DFT (LDA) predicts that Nb2Ni (space group I4/mcm) (+2.4% biaxial strain in the (100) plane) has a calculated band gap of 0.0 eV.
revTPSS gives AlSn3Cu2 (space group Fmm2) (uniaxial ε_[010] = -3.6%, ε_⊥ = 0) a calculated band gap of 0.0 eV.
DFT-r2SCAN gives Si4GeSn3 (space group Pmm2) (at 0.5 GPa) (remark: doubtful: the gap is so narrow that the bands may be crossed or inverted) a calculated band gap of 0.1 eV.
optB88-vdW predicts that TiNb2Al (space group P42/mmc) has a calculated band gap of 0.0 eV.